{"formula": "4H-carborundum", "sg": "P6_3mc", "case": "Cl–H defect pair (Cl_{C}–H_{i}), 4H polytype, charge -1, spin 1/2, on the hexagonal site of C, about C1 symmetry, nucleus: Si with 4 C at 1.88 to 1.89 Å, 2.65 Å from the atom with the most spin", "xc": "r²SCAN on HSE06 geometries", "Voronoi atomic spin population ρ [electrons]": 0.054}
{"formula": "zincblende gallium monophosphide", "sg": "F-43m", "case": "vacancy on the P sublattice (V_{P}), charge 0, spin 1/2, about Cs symmetry, nucleus: P with 4 Ga at 2.35 to 2.38 Å, 4.57 Å from the atom with the most spin, mean of 2 alike", "xc": "PBEsol on HSE06 geometries", "remark": "this charge is never the stable one", "Voronoi atomic spin population ρ [electrons]": 0.041}
{"formula": "monoclinic HfO2", "sg": "P21/c", "case": "interstitial Fe, charge +1, spin 3/2, about Ci symmetry, nucleus: Hf with 7 O at 2.04 to 2.24 Å, 3.8 Å from the atom with the most spin, mean of 2 alike", "xc": "PBEsol on HSE06 geometries", "Voronoi atomic spin population ρ [electrons]": 0.006}
{"formula": "monoclinic ZrO2", "sg": "P21/c", "case": "F on O's site next to a vacancy of O, charge 0, spin 1/2, on the O site with 4 Zr at a mean 2.21 Å and the O site with 3 Zr at a mean 2.09 Å, about C1 symmetry, nucleus: Zr with 7 O at 2.04 to 2.29 Å, 5.81 Å from the atom with the most spin", "xc": "DD-PBE0 on HSE06 geometries", "Voronoi atomic spin population ρ [electrons]": 0.008}
{"formula": "zincblende SiGe", "sg": "F-43m", "case": "C–vacancy defect pair (C_{Si}–V_{Si}), an ordered alloy, charge +1, spin 1/2, about Cs symmetry, nucleus: Si with 4 Ge at 2.40 to 2.42 Å, 6.33 Å from the atom with the most spin", "xc": "HSE06", "remark": "sensitive to the k-mesh", "Voronoi atomic spin population ρ [electrons]": 0.031, "atomic s spin population ρs (PAW sphere) [electrons]": 0.001, "net p-electron spin within the atom's projector augmented-wave sphere [electrons]": 0.011, "integrated d spin density inside the atomic PAW sphere [electrons]": 0.001}
{"formula": "β-trisilicon tetranitride", "sg": "P6_3/m", "case": "Cr-for-Si substitution (Cr_{Si}), charge -1, spin 3/2, about Cs symmetry, nucleus: Si with 4 N at 1.68 to 1.76 Å, 3.0 Å from the atom with the most spin, mean of 2 alike", "xc": "DD-PBE0 on HSE06 geometries", "Voronoi atomic spin population ρ [electrons]": 0.007}
{"formula": "Si2N2O (disilicon dinitride oxide)", "sg": "Cmc2_1", "case": "C–C defect pair (C_{N}–C_{N}), charge +1, spin 1/2, about C1 symmetry, nucleus: Si with 1 O at 1.62 Å, 2 N at 1.71 to 1.72 Å and 1 C at 1.83 Å, 1.83 Å from the atom with the most spin", "xc": "DD-PBE0 on HSE06 geometries", "remark": "this charge is never the stable one", "Voronoi atomic spin population ρ [electrons]": 0.011}
{"formula": "quartz (silicon(IV) oxide)", "sg": "P3_221", "case": "C–Ga defect pair (C_{Si}–Ga_{Si}), charge 0, spin 1/2, about C1 symmetry, nucleus: Si with 4 O at 1.61 to 1.62 Å, 3.52 Å from the atom with the most spin", "xc": "DD-PBE0 on HSE06 geometries", "Voronoi atomic spin population ρ [electrons]": 0.000}